lutetium rhodium boride (Lu2Rh5B4) in Fmmm | SOGGA11 | formation energy: -0.77 eV atom⁻¹
strontium niobium fluoride (SrNbF6) in Fm-3m | MS1 | formation energy: -3.31 eV atom⁻¹
manganese phosphide (MnP2) in P6/mmm | optB88-vdW (remark: not the ground state; doubtful: this method may have relaxed the cell to another structure than the given one) | formation energy: 0.47 eV atom⁻¹
intermetallic Ag7Ni in C2/m | SevenNet-0 (machine-learned potential) | formation energy: 0.09 eV atom⁻¹
Sr3Sb2O4Te2 in R-3m | rVV10 | formation energy: -1.74 eV atom⁻¹
hafnium cobalt nickel silicide (Hf2Co3NiSi4) in C222 | WC (remark: doubtful: it includes the strain energy of another functional's geometry) | formation energy: -0.80 eV atom⁻¹
scandium titanium nitride (Sc3TiN4) in P2/c | optPBE-vdW (remark: doubtful: it includes the strain energy of another functional's geometry) | formation energy: -2.04 eV atom⁻¹
Pb2SnMg3As3Sb3 in Cm | DFT-r2SCAN | formation energy: -0.25 eV atom⁻¹
HfZrV4Mo2C6 in Pm | DFT-PBEsol | formation energy: -0.44 eV atom⁻¹
Sn8Ge3Pb5 in Pm | DFT-r2SCAN | formation energy: 0.12 eV atom⁻¹
zirconium boride (Zr3B2) in P4/mbm | OFR2 | formation energy: -0.49 eV atom⁻¹
barium copper bismuth arsenide (Ba2Cu2BiAs) in P-6m2, ordered P-6m2 structure with 50% unlike-atom pairs | DFT (LDA) (remark: doubtful: it includes the strain energy of another functional's geometry) | formation energy: -0.63 eV atom⁻¹
intermetallic LaNi2Al2 in P4/nmm | MS0 (remark: doubtful: it includes the strain energy of another functional's geometry) | formation energy: -0.52 eV atom⁻¹
Pd3Au4 in Immm | DFT-PBEsol | formation energy: -0.09 eV atom⁻¹
calcium lanthanum iron germanide (CaLaFe4Ge4) in P4/mmm | DFT-r2SCAN | formation energy: -0.36 eV atom⁻¹
CdLi2SiSe4 in I-42m | DFT-PBEsol | formation energy: -0.80 eV atom⁻¹